Calculated properties

r2SCAN gives the point defect F_O in GeCu₂O₄ [C2/c] (1 of 16 replaced) an energy of substitution of -0.4 eV.